| Crystal | Space group | Case | Theory | Volume [A^3/atom] |
|---|---|---|---|---|
| TlPt2S3 | P-3m1 | - | r²SCAN | 22 |
| GeLi$_2$O$_6$Te | R3 | - | r²SCAN | 10 |
| Mn$_2$NZn | Cmcm | - | r²SCAN | 12 |
| KLiTiF6 | Pnma | - | r²SCAN | 14 |
| B$_4$Mo$_3$Ti | Amm2 | - | r²SCAN | 10 |
| Hf3WN4 | Pm-3m | no spin | r²SCAN | 11 |
| C$_2$FLa$_2$ | C2/c | - | r²SCAN+rVV10 | 19 |
| Bi$_3$Pt$_2$Sb | P2$_1$ | - | optB86b-vdW | 25 |